Computed values

Formula, Symmetry, System, Theory, Remark, Result
tetragonal FeRhCu₂(100), "I4̄m2, no. 119", thickness t = 3.7 Å, GGA-PBEsol, -, electron work function 4.7 eV
monoclinic Ga₃PAsSb, "P2₁, no. 4", -, r²SCAN, -, unit-cell parameter a 4.048 angstrom; b 6.679 angstrom; unit-cell parameter c 10.72 angstrom
rhombohedral GeSe, "R3̄m, no. 166", "nanosheet, 2L", r2SCAN+rVV10, -, harmonic mean of the directional hole effective masses 0.260 mₑ
SrLaCu2Sb2, P-3m1, -, LDA, doubtful: it includes the strain energy of another functional's geometry, E_form -0.8 eV atom⁻¹
Sc3AuO, I4/mcm, "neutral Au vacancy, 30-atom cell", vdW-DF-cx, -, DOS near EF (about ±0.4 eV) 0.605 states/eV per atom
tetragonal Zr₄TiZn(110), "P4/mmm, no. 123", thickness t = 8.7 Å, LDA, -, DOS near EF (about ±0.2 eV) 1.491 states/eV per atom
Si, Ia-3, "Mg substituting for Si, 1 in 64", r2SCAN+rVV10+SOC, doubtful: it includes the strain energy of another functional's geometry, substitution energy 1.3 eV
tetragonal Ta₂WCu, "P4/mmm, no. 123", -, HSE03, -, computed electronic band gap 0.0 eV